Calculated properties

Task: estimate the r2SCAN result for Zr3C2N [Immm].
Answer: total magnetic moment per atom 0.00 Bohr magnetons per atom